DFT results

Ti2PtSiGe in Immm by HISS+SOC (remark: doubtful: it includes the strain energy of another functional's geometry) → energy relative to the Pmc21 order -3.738 meV/atom
MgCdS2 in P3m1 by GGA-PBEsol → energy relative to the Pmc21 order 2.836 meV/atom
In2AsSb in Cm by HSE (remark: doubtful: it includes the strain energy of another functional's geometry) → energy relative to the Pmc21 order 8.526 meV/atom
TiNbCo2Cu in Ama2 by r2SCAN+rVV10 (remark: doubtful: it includes the strain energy of another functional's geometry) → energy relative to the Pmc21 order -2.584 meV/atom
Zr2TeSe in P2_1/m by PET-OMat-S (machine-learned potential) → energy relative to the Pmc21 order -20.81 meV/atom
MgZnSe2 in Cm by PET-MAD-S 1.6 (machine-learned potential) → energy relative to the Pmc21 order 5.852 meV/atom
Ca2Mg2SiGe in Cm by PBEsol+D3(BJ) (remark: doubtful: it includes the strain energy of another functional's geometry) → energy relative to the Pmc21 order 0.045 meV/atom
MgCdTe2 in Cm, Cm order with 54% unlike pairs by MN15 (remark: doubtful: it includes the strain energy of another functional's geometry) → energy relative to the Pmc21 order -0.144 meV/atom
GaAlNSb in Pm by HSE (remark: doubtful: it includes the strain energy of another functional's geometry) → energy relative to the Pmc21 order 23.33 meV/atom